r2SCAN+rVV10 run on RuCoNb4Ta4 [#65] finished: energy of formation = -0.1 eV/atom
r2SCAN+D3(BJ) run on AlNaCs2Cl6 [#225] (remark: without LO-TO splitting) finished: top optical phonon = 333 cm-1
PBEsol run on Ca4PBiBrCl [#10] finished: transverse speed of sound in a polycrystal = 2.058 km/s, elastic Debye temperature = 224.0 K
PET-OMAD-S (machine-learned potential) run on NbWGe2Si2 [P4mm] finished: bulk modulus = 172 GPa
HSE06 run on Cs3AuBr2 [Immm] finished: highest zone-centre vibration of the computed cell = 73.87 cm⁻¹
r2SCAN run on AlZn2NaS4 [#121] finished: mean electron mass = 0.24 m_e
HSE06 run on Pd4NbTa [#12] finished: volume = 15 Å³/atom
HSE06 run on MoWNb2 [#225] (remark: without LO-TO splitting) finished: top optical phonon = 253 cm-1